With r2SCAN, we obtain for Ag3Zr2 (P4/nmm) (+1% isotropic strain within the (100) plane) a unit-cell edge length c of 15.79 angstrom, a D_calc of 8.663 g/cm³, an average nearest-neighbor distance ⟨d_NN⟩ of 2.898 angstrom, a shortest Ag–neighbor distance in the first coordination shell of 2.851 angstrom, a maximum distance from Ag to its first-shell neighbors of 3.550 angstrom and an out-of-plane strain normal to (100) of -1.550 %. With r2SCAN+rVV10, we obtain for Au3Ti2Mg (P4/mmm) an E_form of -0.5 eV per atom. With r2SCAN, we obtain for CuMoO4-III (P-1) (-3% biaxial strain in the (010) plane) (remark: not the ground state; doubtful: two programs disagree under PBEsol) a largest local magnetic moment (spin contribution) of 0.685 μ_B, a ΔE vs. the undeformed cell of 13.45 meV atom⁻¹ and a mean in-plane normal stress in the tension-positive convention of -6.696 GPa. Calculations on mercury selenogallate (HgGa2Se4) (P-42m) with PBEsol+D3(BJ) yield an E_form of -0.4 eV per atom. With r2SCAN, we obtain for Ru2NiAl3 (P-3m1) (at 2.5 GPa) a lowest Γ-point phonon frequency excluding acoustic modes (imaginary reported as negative) of 199.4 cm^-1. Calculations on TiWNbC3 (Cm) with r2SCAN yield a D_calc of 9.112 g/cm³, an average nearest-neighbor distance ⟨d_NN⟩ of 2.176 angstrom, a length of lattice vector a of 7.526 angstrom, a unit-cell parameter b of 2.985 angstrom, a unit-cell edge length c of 6.020 angstrom and an angle between the a and c axes of the conventional cell of 103.7 degrees. With PBEsol, we obtain for VNb4CN4 (P-6m2) (remark: without LO-TO splitting) a highest phonon wavenumber at q = 0 (without LO–TO splitting) of 698 cm^-1. Calculations on ZrPd2P2 (P-3m1) with HSE06 yield an incompressibility of 158 GPa. Calculations on CdAuCsTe2 (Cmme) with HSE06 yield a calculated minimum direct energy gap of 2.722 eV. Calculations on Al2ScIn3Sb6 (Pmm2) with LDA yield a directional harmonic mean hole mass ⟨1/m_h*⟩⁻¹ of 0.127 m0. Calculations on TiPd3Zn2 (P4/mmm) with PBEsol yield a mean density of states in a window of roughly ±0.4 eV centred on E_F of 0.525 states/eV per atom, a spin polarization ratio near the Fermi energy of 1.61 % and a largest local magnetic moment (spin contribution) of 0.278 μ_B. With HISS, we obtain for TiNi4 (I4/m) a mean density of states in a window of roughly ±0.2 eV centred on E_F of 0.719 states/eV per atom. Calculations on CdGaCsBr6 (P312) with mBEEF yield an electron band mass of 0.79 m0. Calculations on PbMg2S3 (P-3m1) with HSE06 yield a calculated electronic band gap of 1.8 eV. With r2SCAN, we obtain for CoInF6 (R-3) a volume per atom of 13 Å³ per atom. Calculations on Ni5V (P-62m) with HSE06 yield a volume per atom of 11 Å³ per atom.